Calculated properties

Formula; Symmetry; Case; Method; Surface energy γ [J/m²]
fluorite-type cobalt disilicide(110) surface; Fm-3m; d_slab = 3.8 Å; MACE-MPA-0 (machine-learned potential); 1.59